{"compound": "adsorbate-free Cu(100) surface", "system": "ordered monolayer of the phosphonic acid C11H25O3P (R-PO(OH)2 → RPO3H* + ½ H2, R = undecyl), 4.51 molecules/nm², 2 per cell", "method": "r2SCAN+rVV10 on rev-vdW-DF2 geometries", "remark": "not checked against measurements", "reaction energy per molecule (from the uncoated surface and the gas, negative if favourable) [eV]": -2.93, "work function of the uncoated surface [eV]": 4.65}
{"compound": "adsorbate-free α-Al2O3(0001)", "system": "ordered monolayer of the phosphonic acid C11H25O4P (R-PO(OH)2 → RPO3H* + H*, R = 11-hydroxyundecyl, H* on a surface anion), 5.11 molecules/nm², 1 per cell", "method": "BEEF-vdW on rev-vdW-DF2 geometries", "remark": "not checked against measurements; protons moved, so the layer isn't quite the equation's product; includes a rearrangement of the surface", "reaction energy per molecule (from the uncoated surface and the gas, negative if favourable) [eV]": -3.41}